When Cl migration by the vacancy mechanism in CdTe (zinc-blende, on Te's site, paired with a vacancy of Te, charge +3) is calculated with RPA+ on r2SCAN's orbitals (remark: The guest and the vacancy have formal charges of one sign, so they may repel, and be kept together only by the definition; The lowest form's or the saddle's largest moves, in the smaller cell and then in HSE06, add up to over 0.8 Å, so HSE06's value is less sure; this method missed its lab check), the three-dimensional diffusion barrier is 1.11 eV. We ran HSE06 hybrid DFT on interstitial Li diffusion in ordered zinc blende Si0.5Ge0.5 (q = +1) and found that its three-dimensional diffusion barrier is 0.56 eV. We ran HSE06 hybrid DFT on N migration by the interstitial mechanism in Al2O3 (θ-phase, charge -3) (remark: this method missed its lab check) and found that its migration energy barrier in the [0 1 0] direction is 1.53 eV. We ran HSE06 hybrid DFT on interstitial K diffusion in wurtzite gallium(III) nitride (q = +1) (remark: r2SCAN's value in the smaller cell, where this and the later corrections are taken, differs from the larger cell's by 0.29 eV; this method missed its lab check) and found that its (0 0 1) in-plane migration barrier is 0.52 eV. We ran r2SCAN on a learned potential's paths on V(Zn) migration in orthorhombic zinc germanium nitride in Pna21 (ion charge: 2, path: the easiest) and found that its barrier height for migration is 1.25 eV. When interstitial Cr diffusion in polar orthorhombic hafnium dioxide (q = 0, unpaired electrons: 2) is calculated with r2SCAN meta-GGA (remark: If the spin changes on the way, to 4 unpaired electrons, the barrier in r2SCAN could be as low as 1.75 eV; If the spin changes on the way, to 4 unpaired electrons, the barrier in HSE06 could be as low as 1.60 eV; this method missed its lab check), the migration energy barrier in the [0 0 1] direction is 2.30 eV. When Sr migration by the vacancy mechanism in Sr2Ti7O16 in R-3 (charge: 2, path: the easiest) is calculated with HSE06 on a learned potential's paths, the barrier height for migration is 1.30 eV. We ran RPA+ on r2SCAN's orbitals on interstitial Ti diffusion in hexagonal boron nitride (q = +2, unpaired electrons: 2) (remark: this method missed its lab check) and found that its (0 0 1) in-plane migration barrier is 0.85 eV. When B migration by the vacancy mechanism in SiC in P63mc (4H, on Si's site, paired with a vacancy of Si, charge 0, unpaired electrons: 1) is calculated with r2SCAN meta-GGA, the energy barrier for migration within the (0 0 1) plane is 6.41 eV, the highest transition-state energy among solute hops is 5.85 eV and the Em (3D, upper bound) is 7.00 eV. When V(Cs) migration in CsCl-type cesium bromide (q = -1) is calculated with RPA+ on r2SCAN's orbitals (remark: not checked against measurements), the barrier height for a single migration step of 4.33 Å (shortest jump length) is 0.40 eV. We ran r2SCAN meta-GGA on interstitial Cu diffusion in rhombohedral lithium tantalate in R3c (q = +1) and found that its energy barrier for migration within the (0 0 1) plane is 0.69 eV and its Em (3D, upper bound) is 1.36 eV. We ran RPA+ on r2SCAN's orbitals on Ge migration by the interstitial mechanism in Ga2O3 (β-phase, charge +4) (remark: In r2SCAN a form with the displaced host atom further from the guest, or the host further rearranged, lies up to 0.1 eV below the lowest compact form; this method missed its lab check) and found that its migration energy barrier in the [0 0 1] direction is 0.90 eV.